First-principles data

1. Al1 N1, (O_N + Zr_Al) complex, charge 0, spin 1, about Cs symmetry, nucleus: Al with 4 N at 1.85 to 1.90 Å, 3.33 Å from the atom with the most spin: HSE06 (remark: the ground state is unsure; the isotropic part lacks core polarization) a_iso(²⁷Al) 4.95 MHz, b(²⁷Al) = (A_∥ − A_iso)/2 0.35 MHz